{"compound": "amorphous HfO₂ with 6.7×10¹⁴ OH/cm²", "system": "trichloro(cyclopentadienyl)hafnium adsorbed on a full inhibitor layer of butanethiol (bound by BuSH + OH* → C4H9S* + H2O; 3.3 per nm²), less one molecule per cell,, 1.19 nm² surface unit cell, gas-phase pressure of 10 Pa", "method": "transition-state theory on optB88-vdW//r2SCAN+rVV10", "remark": "not checked against measurements; one patch of a glass that a learned potential made; with estimated vibrations", "log10 of the equilibrium fractional coverage of the molecular (non-dissociated) precursor state at 250 °C, ignoring its reactions": -0.1}